DFT results

| Formula | Space group | Method | Remark | Alloy formation enthalpy from the Pm parent compounds Mo3VSe5Te3 and W3VSe5Te3 [meV atom⁻¹] |
|---|---|---|---|---|
| Mo2WVSe5Te3 | Pm | PET-MAD-S 1.6 (machine-learned potential) | doubtful: it includes the strain energy of another functional's geometry | -5.897 |